{"compound": "trigonal BaNbSbO6", "space_group": "P-31c, #163", "system": "La substituting for Ba (LaBa), optimal growth conditions for forming the defect", "method": "r2SCAN with HSE06 band edges", "energy of formation for net charge +1 with the electron chemical potential at the VBM [eV]": -2.63}